formula, space group, system, functional, result
C5H16N2O10Te2V2, P-1, -, r²SCAN+U+rVV10, mean Bader basin volume (N) 12.7 Å³; mean Bader basin volume (H) 5.2 Å³; mean Bader basin volume (V) 7.5 Å³; mean Bader basin volume (C) 8.3 Å³; mean Bader basin volume (O) 16.4 Å³; mean Bader basin volume (Te) 17.1 Å³
Ca7Co4Sn13, P4/m, 119Sn Mössbauer spectrum, r²SCAN, mean isomer shift against CaSnO3 or SnO2 2.04 mm/s
Fr2SnP2, "Ibam, #72", -, r²SCAN+rVV10, mean Bader basin volume (Fr) 45.3 Å³; mean Bader basin volume (Sn) 20.8 Å³; mean Bader basin volume (P) 39.2 Å³
MoFe3, "Fm-3m, #225", -, r²SCAN, net moment 1.7 μB/atom
VPdPt, "Cmcm, #63", -, r²SCAN, elastic constant (C11) 381 GPa; elastic constant (C12) 127 GPa; elastic constant (C13) 115 GPa; elastic constant (C22) 318 GPa; elastic constant (C23) 152 GPa; elastic constant (C33) 353 GPa
Sr2CaYS4, "P2/m, #10", -, r²SCAN, elastic constant (C44) 56.1 GPa; elastic constant (C55) 54.5 GPa; elastic constant (C66) 43.4 GPa; elastic constant (C15) -15.6 GPa; elastic constant (C25) 16.5 GPa; elastic constant (C35) -0.7 GPa
Y2Ir4Ga3Sn, "P-4m2, #115", -, r²SCAN, interband ε2 (0.5 eV) 59; interband ε2 (0.75 eV) 46; interband ε2 (1 eV) 32; interband ε2 (1.25 eV) 18; interband ε2 (1.5 eV) 22; interband ε2 (2 eV) 20
Ta2VB2, "P4/mbm, #127", -, r²SCAN, reflectance (450 nm) 48 %; reflectance (550 nm) 52 %; reflectance (633 nm) 53 %; reflectance (650 nm) 53 %
BaLaMnO4, Pnma, -, r²SCAN+U, calculated least direct gap 2.02 eV
Y3IrPtIn3, "P-6, #174", -, r²SCAN, permittivity at 633 nm (ε1) -4.3; permittivity at 633 nm (ε2) 17
LiTlIrF6, "C2/c, #15", -, r²SCAN, energy above hull 32 meV/atom; cohesive energy 3.90 eV/atom; density 5.86 g/cm³; formation energy with spin-orbit coupling -2.119 eV/atom
KMg2ReN4, Pmn21, -, r²SCAN, "electrons per atom (filled shells, K 3p) 6.0; band centre from the valence band top (filled shells, K 3p) -12.20 eV; electrons per atom (filled shells, Re 5d) 4.2; band centre from the valence band top (filled shells, Re 5d) -4.19 eV; electrons per atom (filled shells, N 2p) 4.4; band centre from the valence band top (filled shells, N 2p) -2.17 eV"
BaSmFe2O5, "P4/mmm, #123", -, r²SCAN+U, energy of formation -2.6 eV/atom
Tl2YbP2S7, "C2/m, #12", -, r²SCAN+rVV10, nearest neighbours (P–S) 2.00 Å; nearest neighbours (Yb–S) 2.74 Å; nearest neighbours (Tl–S) 3.03 Å
Y3HfNi8, "R3m, #160", -, r²SCAN, width of hyperbolic range 0.00 eV; mean interband ε2 from 800 to 2500 nm 53
Tl3Er2SbS6, "C2/m, #12", -, r²SCAN+rVV10 shifted to the HSE06 gap, refractive index at 589 nm (at 30° from c) 3.54; refractive index at 589 nm (along b) 3.58; refractive index at 589 nm (at 13° from a) 3.64